Formula & System & Method & Remark & Result \\
\hline
amorphous phase of GeSe & reaction Ge-Ge + H2 → Ge-H + H-Ge of one molecule with one Ge-Ge bond, at one 2.5 Å bond picked for a low product, with the attacked Ge bonded to 3 Se and 1 Ge, and the leaving Ge to 4 Ge at angles of 82°, 107° and 112° to the bond & r²SCAN on r²SCAN+rVV10 geometries & barely checked against measurements; a learned potential made the glass; probably about 0.2 eV too low, to judge by coupled cluster on molecules & ΔE‡ (relative to the separated gas molecule and glass) 1.99 eV; barrier height from the molecule's lowest-energy configuration adjacent to the bond 1.51 eV \\
amorphous SiOCN with 11% H (modelled as Si40O40N18C10H14) & reaction Si-O + HCl → Si-Cl + H-O of one molecule with one Si-O bond, at one 1.63 Å bond picked for a low transition state and for a low product, with the attacked Si bonded to 4 O, and the leaving O to 2 Si at an angle of 144° to the bond & r²SCAN on r²SCAN+rVV10 geometries & barely checked against measurements; the glass is a bond-switching model; probably about 0.2 eV too low, to judge by coupled cluster on molecules & ΔE‡ (relative to the separated gas molecule and glass) 0.65 eV; barrier height from the molecule's lowest-energy configuration adjacent to the bond 0.93 eV \\
a-SiO2 with an areal fluorine density of 4.1×10¹⁴ cm⁻² & etch step (*O)2SiF2 + Cl(g) → (*O)SiClF2 + *O• (Cl• breaking the Si-O back bond, from the Si side), bonded neighbors of one Si in the initial state: F (1.56 Å), F (1.58 Å), O (1.60 Å), O (1.61 Å), lateral cell area 1.45 nm² & rev-vdW-DF2//r²SCAN+rVV10 & r2SCAN+rVV10 missed its lab check on barriers; a lower path may exist; one patch of a glass that a learned potential made; one site of one small amorphous model; semilocal DFT tends to lower or remove radicals' barriers; the surface is metastable, as it has a lower form; without the halogen atom's spin-orbit coupling & transition-state energy relative to the separated reactants 1.28 eV \\
a-SiCN:H with 21 at.% H (modeled as Si46N32C26H28) & reaction Si-C + HCl → Si-Cl + H-C of one molecule with one Si-C bond, single site chosen for low TS energy, bond length: 1.94 Å, attacked Si coordination: 2 N + 2 C, leaving C coordination: 4 Si, angles to the bond at that C: 85°, 91°, 134° & rev-vdW-DF2 on r²SCAN+rVV10 geometries & barely checked against measurements; the glass is a bond-switching model; this glass's gap and easiest reactions may be those of defects; probably about 0.2 eV too low, to judge by coupled cluster on molecules; the highest of 2 saddles; a higher saddle may lie on the way & ΔE‡ (relative to the separated gas molecule and glass) 0.74 eV; barrier height from the molecule's lowest-energy configuration adjacent to the bond 1.32 eV \\
amorphous phase of Ta3N5 & reaction Ta-N + HBr → Ta-Br + H-N of one molecule with one Ta-N bond, single representative site, r(Ta–N) = 2.12 Å, 6 N on the attacked Ta, 4 Ta on the leaving N, angles to the bond 88°/99°/171° & r²SCAN+rVV10 & barely checked against measurements; a learned potential made the glass; other bonds change too; probably about 0.2 eV too low, to judge by coupled cluster on molecules; the search is unsure in glasses with a metal; leaves out any barrier to the bond's final parting & ΔE‡ (relative to the separated gas molecule and glass) 4.15 eV; barrier height from the molecule's lowest-energy configuration adjacent to the bond 0.27 eV \\
amorphous phase of Zn2SiO4 & reaction Zn-O + H2 → Zn-H + H-O of one molecule with one Zn-O bond, reaction at one typical 1.87 Å bond, where the attacked Zn has 4 O ligands and the departing O binds 1 Si and 2 Zn at 111° and 127° to that bond & PBE0-D3(BJ) on r²SCAN+rVV10 geometries & barely checked against measurements; a learned potential made the glass; probably about 0.2 eV too low, to judge by coupled cluster on molecules; the search is unsure in glasses with a metal; reducing the cations instead may be far more favourable & ΔE‡ (relative to the separated gas molecule and glass) 1.56 eV; barrier height from the molecule's lowest-energy configuration adjacent to the bond 1.67 eV \\
amorphous phase of Si2N2O & reaction Si-O + H2S → Si-SH + H-O of one molecule with one Si-O bond, site-averaged over 3 representative bonds & rev-vdW-DF2 on r²SCAN+rVV10 geometries & barely checked against measurements; a learned potential made the glass; probably about 0.2 eV too low, to judge by coupled cluster on molecules; at some sites the attacked bond doesn't fully break; at some sites a higher saddle may lie on the way & ΔE‡ (relative to the separated gas molecule and glass) 3.54 eV \\
amorphous phase of Zr2Al2O7 & reaction Zr-O + NH3 → Zr-NH2 + H-O of one molecule with one Zr-O bond, reaction at one typical 2.02 Å bond, where the attacked Zr has 7 O ligands and the departing O binds 1 Al and 2 Zr at 106° and 121° to that bond & PBE0-D3(BJ) on r²SCAN+rVV10 geometries & barely checked against measurements; a learned potential made the glass; other bonds change too; probably about 0.2 eV too low, to judge by coupled cluster on molecules; the search is unsure in glasses with a metal; the attacked bond doesn't fully break; includes a lasting rearrangement of the glass & ΔE‡ (relative to the separated gas molecule and glass) 3.05 eV \\
amorphous phase of GeSe2 & reaction Se-Se + H2S → Se-SH + H-Se of one molecule with one Se-Se bond, site-averaged over 3 representative bonds & r²SCAN on r²SCAN+rVV10 geometries & barely checked against measurements; a learned potential made the glass; probably about 0.2 eV too low, to judge by coupled cluster on molecules; many such bonds gave no path; a higher saddle may lie on the way; at some sites a higher saddle may lie on the way & ΔE‡ (relative to the separated gas molecule and glass) 1.78 eV; barrier height from the molecule's lowest-energy configuration adjacent to the bond 1.77 eV \\
(0001) surface of β-Si3N4 terminated by OH (6.0 nm⁻²) and NH (6.0 nm⁻²) & etch step (*N)SiF3 + HF(g) + H2O(g) → *NH + H2O(g) + SiF4(g) (HF breaking the last Si-N back bond, with H2O as the proton's relay; once the site has reacted with 2 HF), lateral cell size: 1.50 nm² & HSE06-D3(BJ)//r²SCAN+rVV10 with a ωB97M-V cluster correction & r2SCAN+rVV10 missed its lab check on barriers; the reference surface relaxed to a lower form; the surface is metastable, as it has a lower form & transition-state energy relative to the separated reactants 0.47 eV; activation energy of the reverse reaction starting from the adsorbed products 2.02 eV \\
amorphous ZrSiO4 & reaction Zr-O + NH3 → Zr-NH2 + H-O of one molecule with one Zr-O bond, at one 1.99 Å bond picked as typical, with the attacked Zr bonded to 6 O, and the leaving O to 3 Zr at angles of 107° and 119° to the bond & PBE0-D3(BJ) on r²SCAN+rVV10 geometries & barely checked against measurements; a learned potential made the glass; other bonds change too; probably about 0.2 eV too low, to judge by coupled cluster on molecules; the search is unsure in glasses with a metal; the attacked bond doesn't fully break & ΔE‡ (relative to the separated gas molecule and glass) 1.86 eV; barrier height from the molecule's lowest-energy configuration adjacent to the bond 1.72 eV \\
amorphous MgSiO3 & reaction Mg-O + H2 → Mg-H + H-O of one molecule with one Mg-O bond, lowest found in a search over such bonds & r²SCAN on r²SCAN+rVV10 geometries & barely checked against measurements; a learned potential made the glass; probably about 0.2 eV too low, to judge by coupled cluster on molecules; the search is unsure in glasses with a metal; includes a lasting rearrangement of the glass; a higher saddle may lie on the way & ΔE‡ (relative to the separated gas molecule and glass) 1.33 eV \\